First-principles data

r2SCAN run on orthorhombic La₆Co₂Zn [Immm, no. 71] finished: atomic volume = 27.9 Å³ per atom
r2SCAN+U run on tetragonal CoTaNbO₆ [P4₂nm, no. 102] finished: closest Nb–O contact distance = 1.97 angstrom, closest Ta–O contact distance = 1.97 angstrom, closest Co–O contact distance = 2.09 angstrom